Calculated properties

Q: What does DFT-r2SCAN give for hexagonal BaAg₂ (space group P6/mmm, no. 191)?
A: The width of the hyperbolic frequency range is 0.00 eV and the absorptive part ε2 of the interband dielectric function averaged from 800 to 2500 nm is 21.

Q: What does DFT-r2SCAN give for triclinic Y₃CoZn (space group P-1, no. 2)?
A: The d(log moment)/d(log volume) is 1.46 and the bulk modulus −V(∂P/∂V) is 48.8 GPa.

Task: estimate the DFT-r2SCAN result for monoclinic Na₃MnRh₂S₆ (space group C2/m, no. 12).
Answer: energy above hull (E_hull) 27 meV/atom, cohesive energy 3.90 eV per atom and ρ 4.03 g cm⁻³

Q: What does DFT-r2SCAN give for hexagonal CePtSn (space group P-62m, no. 189)?
A: The resistivity × MFP, worst axis is 81.4 ×10⁻¹⁶ Ω m² and the transport spin polarisation is -10 %.